Simulation summary

MgSb$_2$Zn$_2$ (space group P-3m1); r2SCAN; shear modulus: 18 GPa; Young modulus: 48 GPa
AlGa$_{12}$InN$_{14}$ (space group R3); AMSET (r2SCAN's bands fitted to HSE06's, with spin-orbit coupling); AMSET electrical conductivity at room temperature for a hole concentration of 10¹⁹ cm⁻³: 57 S/cm; μ$_h$ (p = 10¹⁹ cm⁻³, 300 K, AMSET): 35 cm²/(V s)